First-principles data

DD-r2SCAN predicts that the carbon–vacancy pair (CGe–VGe) in alpha-Ge (M_tot = 2 μ_B at q = -2, M_tot = 1 μ_B at q = -3) (remark: the spin is unsure; less sure for a partly filled level; depends on the cell's size; such values missed their lab check) has a full width at half maximum of the emission band at 0 K for hole capture at charge -3 of 0.06 eV.
PBE0-D3(BJ) predicts that the gas-phase reaction InFCl2 → InCl2 + F has a length of the In-F bond to the dissociating ligand before dissociation of 1.927 angstrom, a total WMBO to the leaving ligand of 0.64, a relaxed force constant (1/compliance constant) of the scissile bond of 360 N/m, a Bader fragment charge of the leaving ligand before dissociation of -0.70 e and an electronic dissociation energy to unrelaxed fragments of 430 kJ/mol.
rev-vdW-DF2 gives the reaction Mo(N(CH3)2)4* + H* → Mo(N(CH3)2)3* + HN(CH3)2* on Mo(110) precovered with 4.6 H per nm² (surface cell area 1.75 nm²) (remark: this method missed its lab check on clean surfaces' barriers) a reaction barrier referenced to the separately adsorbed reactants of 1.27 eV.
PBEsol ΔSCF on r2SCAN+rVV10 geometries gives a C atom (in C7H6O; bonded to H, O and C, and to O of the surface) of reacted benzaldehyde (inserted into a surface Si-O bond) on dried amorphous SiO2, with strained, exposed Si and 1.4 free OH per nm² (coverage 0.69 per nm²) (remark: not checked against measurements; one small patch, and a learned potential made the glass; the surface is metastable, as it has a lower form; other products may be lower) a core-level C 1s binding-energy shift (relative to C bonded to H, O and C in gaseous benzaldehyde) of 0.74 eV.
PBE0-D3(BJ)/SMD//B3LYP-D4 gives Ge–O bond cleavage in Ge(OH)₃-OSi(OH)₃ (a cluster model of SiGe oxide) by HF and H₃O⁺ in aqueous solution (3 more waters included explicitly, 1 mol dm⁻³ etchant with its components already associated, proceeds associatively) (remark: this method missed its lab check) a Gibbs free energy change from the separated reactants to the product complex at 25 °C of 15.2 kJ/mol.
a collision-limit estimate on ωB97M(2)//PBE0-D3(BJ) gives the gas-phase reaction WCl5(NH2) → WCl5 + NH2 (remark: not checked against measurements; spin-orbit coupling is treated only roughly) a maximum possible log10 k∞ at 200 °C, k∞ in s⁻¹ of -6.8, a maximum possible log10 k∞ at 300 °C, k∞ in s⁻¹ of -2.5 and a maximum possible log10 k∞ at 400 °C, k∞ in s⁻¹ of 0.6.
r2SCAN predicts that an In atom (neighbours O at 2.03, 2.11 and 2.18 Å; H at 1.77 Å; nearest metal In at 3.06 Å; 1.77 Å from the defect) at an O vacancy holding one H (charge 0; as H on metal; the missing O was bonded to 3 In; nearest metals In at 2.1 Å, In at 2.1 Å, In at 2.2 Å, Zn at 2.9 Å and Ga at 3.5 Å) in a-InGaZnO₄ cooled at a rate of 3 × 10¹² K/s (remark: a learned potential made the glass; it may ionize in a larger cell; this form is never the stable one in HSE06) has a l = 0 component of the spin population in the atom's PAW augmentation sphere of 0.014 electrons, a p-electron spin moment of the atom within its PAW sphere of 0.026 electrons and a l = 2 spin population in the atom's PAW augmentation sphere of 0.010 electrons.
r2SCAN with HSE06 band edges gives interstitial As in HfZrO4 [P21] (an ordered alloy) (remark: a lower state may be missing; the host's gap may be too narrow) an ε(+1/+3) − Ev of 2.94 eV, an Ec − ε(+1/+3) of 2.76 eV, an ε(-1/+1) − Ev of 3.50 eV and an Ec − ε(-1/+1) of 2.21 eV.